With r²SCAN, we obtain for Cu3La2AlO6 (space group C2/m) a V/N of 14.9 Å³/atom.
Calculations on B$_2$PSb (space group No. 160) (ε_[0001] = +1.5%, uniaxial) with r²SCAN+D4 yield an electron effective mass of 0.30 m0.
Calculations on InBN2 (space group P-4m2) (-1% biaxial strain in the (001) plane) with GW (G0W0 from PBEsol) yield a computed band gap of 1.63 eV.
Calculations on Li$_8$Se$_3$O (space group No. 221) with r²SCAN (remark: doubtful: it includes the strain energy of another functional's geometry) yield an enthalpy of mixing ΔH$_{mix}$ from the Fm-3m end members Li$_2$O and Li$_2$Se of 120.6 meV per atom.
Calculations on ZnBeSeTe (space group No. 156) ((0001) in-plane biaxial strain of +1.5%, no out-of-plane cell relaxation) with HSE06@PBE yield a computed band gap of 2.09 eV.
Calculations on BiMgIn (space group No. 129) with r²SCAN yield an E$_f$ of -0.14 eV per atom.
With LDA, we obtain for RhAg$_3$ (space group No. 187) (in the unit cell of Ru$_3$Rh) a mean density of states in a window of roughly ±0.2 eV centred on E$_F$ of 0.698 states/eV per atom and an average Fermi velocity of 4.534 10⁵ m/s.
With PW91, we obtain for AlRu (space group No. 221) (in the unit cell of RuSi) a mean density of states in a window of roughly ±0.2 eV centred on E$_F$ of 0.745 states/eV per atom, an average Fermi velocity of 5.854 10⁵ m/s, a direction-averaged Drude plasma frequency of 8.085 eV and a direction-averaged ρλ of 5.440 10⁻¹⁶ Ω m².